First-principles data

When the (110) surface of SbPS4 in C2221 (5.4 Å slab) is calculated with HSE06, the surface energy σ is -0.03 J/m².